Simulation summary

interstitial C hopping along the (101) twin boundary in MnP-type NiSi | DFT (r2SCAN) (remark: not checked against measurements; some host atoms leave their sites in the lowest form) | defect formation energy at the boundary minus that of the same defect in bulk NiSi: -1.46 eV